Calculated properties

r2SCAN0 predicts that Hf$_{3}$ZrO$_{8}$ [No. 115] has a calculated smallest direct gap of 7.246 eV.
PBE predicts that RbLuSe2 [R-3m] (+1.5% uniaxial strain along [0001]) has a calculated smallest direct gap of 2.432 eV.